Q: What does ωB97M-V/C-PCM//B3LYP-D4 give for the aqueous cleavage of the Si-O bond of SiF3-OAl(OH)3⁻ (a cluster model of a silicate of Al) by water (3 further explicit waters, in pure water, associative path) (remark: this method missed its lab check; includes the metal's uptake of water; the metal may hold too few waters; forms with a further bridge, which can be much lower, were left out)?
A: The Gibbs free energy of association of the separated reactants into the reactant complex at 25 °C is 4.9 kJ/mol, the free energy of the Si–O bond-forming transition state TS1 relative to the isolated reactants at 25 °C is 12.9 kJ/mol, the Gibbs free energy of the first intermediate (adduct) relative to the separated reactants at 25 °C is 5.9 kJ/mol, the relative free energy of the second transition structure (H transfer) at 25 °C, with the sum of the isolated reactants set to zero is 28.7 kJ/mol, the free energy of intermediate 2 (an adduct) with respect to the isolated reactants at 25 °C is 8.6 kJ/mol and the relative Gibbs energy of the third transition state (hydrogen transfer, 25 °C, separated reactants = 0) is 17.7 kJ/mol.

Task: estimate the optB88-vdW//rev-vdW-DF2 result for the reaction HfCp(NH)Cl2* → HfCpNCl2* + H* on Hf/N-terminated HfN(100) (remark: the same calculation in rev-vdW-DF2 missed its lab check; the barrier may be too low, as DFT didn't follow the whole path).
Answer: transition-state energy relative to the adsorbed reactant 1.47 eV